Calculated properties

alpha-quartz GeO2 [P3221], neutral germanium vacancy (V_Ge), 27-site supercell by HSE06@PBE (remark: doubtful) → calculated largest spacing between adjacent energy levels near the Fermi level 2.251 eV [measured: undoped GeO2 (hexagonal, quartz type, P3121): band gap = 6.6 eV]
Cd3HgS4 [P3m1] by HSE06@PBE → calculated largest spacing between adjacent energy levels near the Fermi level 1.521 eV, calculated energy of the lowest unoccupied state relative to the highest occupied state 1.521 eV